Calculations on SnO2 (P42/mnm) with a substitutional tantalum concentration of 1.1×10²¹ cm⁻³ (4.17% of the tin positions) (periodic dopants in charge state q = 0, undoped lattice parameters from r2SCAN, w/o SOC) with HSE06 on r2SCAN geometries (remark: not checked against measurements) yield a mean energy of the lowest Ta d level in the conduction band (above the valence band edge) of 4.58 eV, a bottom of the lowest Ta d level in the conduction band (above the valence band edge) of 4.55 eV, a top of the lowest Ta d level in the conduction band (above the valence band edge) of 4.60 eV, a filling of the lowest Ta d level in the conduction band of 0.0 % and a share on Ta of the lowest Ta d level in the conduction band of 60 %.